DFT results

With r2SCAN, we obtain for an In2SiTe6(021) slab [No. 15] a γ_surf of 0.14 J/m2.
Calculations on barium cadmium niobate [No. 164] with r2SCAN yield a shear modulus of 71 GPa and an E of 182 GPa.
With HSEsol, we obtain for Pb3SnTe4 [No. 123] a volume of 32.8 Å³/atom.
Calculations on aluminum orthoarsenate [No. 82] with r2SCAN yield a single-particle level of the hole polaron measured from the VBM of 2.58 eV and a self-trapping energy of the hole polaron of 1.028 eV.
Calculations on HfRhGe [No. 62] with r2SCAN yield a shear modulus of 88 GPa and an E of 228 GPa.
With HSE06, we obtain for CuHg2GaTe4 [I-42m] a calculated minimum direct band gap of 0.59 eV and a calculated band-gap energy (incl. SOC) of 0.31 eV.
Calculations on K2GeTe5 [I4/mcm] with r2SCAN+rVV10 yield a net magnetic moment μ of 0.00 μ_B/atom.
With r2SCAN+U, we obtain for YCoW2O8 [No. 7] a ρ_calc of 7.47 g/cm3.
Calculations on haydeeite (Cu3Mg(OH)6Cl2) (scheme: MBD-FI, parts: layers) with HSE06 without dispersion (on r2SCAN+U+rVV10's structures) yield an exfoliation energy per unit area from dispersion-uncorrected HSE06 of 23.5 meV/Å^2.
Calculations on a Ni3PdSi4(012) slab [No. 11] with r2SCAN yield a r²SCAN adsorption energy E_ads of molecularly adsorbed H2O of -0.55 eV.
Calculations on Zn8TeSe7 [F-43m] with HSE06 yield a calculated E_g of 2.18 eV.
Calculations on a Sr2PdSn6(112) slab [No. 64] with r2SCAN yield a γ_surf of 0.69 J/m2.
With band alignment in G0W0 (on r2SCAN's bands), we obtain for a cadmium perrhenate(0001) slab [No. 164] an ionization energy (G0W0) of 10.66 eV and a G0W0 electron affinity of the most stable surface of 3.59 eV.
Calculations on Zr6Rh7Al16 [No. 225] with r2SCAN yield a ρ_calc of 6.11 g/cm3, a formation energy ΔE_cp relative to the most competing phases of -17 meV per atom, a cohesive energy of 5.37 eV atom⁻¹ and a total density of states (TDOS) at E_F of 0.49 per eV per atom.
As measured, Y3Ga5O12 (Ia-3d) has a band gap of 6.6 eV (garnet, 298 K). With DD-r2SCANH with spin-orbit coupling, we obtain for YGG [No. 230] a calculated E_g of 6.60 eV.
Calculations on Li2GeS3 [Cmc21] with r2SCAN yield a ρ_calc of 2.47 g/cm3, a formation energy ΔE_cp relative to the most competing phases of -20 meV per atom and a cohesive energy of 3.68 eV atom⁻¹.
Calculations on KAu4Sn6 [Fddd] with r2SCAN yield an E_f of -0.21 eV atom⁻¹.
Calculations on a BiAuTe(100) slab [No. 12] with r2SCAN+rVV10 yield a γ_surf of 0.28 J/m2.
Calculations on CdGe2O5 [P-1] with r2SCAN yield a net magnetic moment μ of 0.00 μ_B/atom.
Calculations on BiCuO2 [No. 11] with vdW-DF3-opt2 yield a volume of 16.3 Å³/atom.
Calculations on lithium digermanate [No. 37] with r2SCAN yield a net magnetic moment μ of 0.00 μ_B/atom.
With the study of a defect in HSE06 (with r2SCAN's lattice and size correction), we obtain for a P_i center in alpha-dimagnesium tricarbide an E_C − E_D (HSE06) of 1.35 eV, an E_A − E_VBM of the defect (HSE06) of 1.13 eV and a depth of the deepest CTL from the closest band edge (HSE06 hybrid functional) of 1.13 eV.
With r2SCAN, we obtain for SrNi2Ge [No. 194] a bulk elastic modulus of 81 GPa.
With r2SCANh, we obtain for Cu2SiTe2Se [No. 36] an E_f of -0.21 eV atom⁻¹.